LaTe (Fm-3m): theory against experiment

Thermal expansion at 300 K
- experiment: 18 10⁻⁶/K (293 to 573 K, X-ray)
- calculated, PET-OMat, quasi-harmonic to first order, on a structure that the potential relaxed and DFT didn't, by a learned potential: 12.6 10⁻⁶/K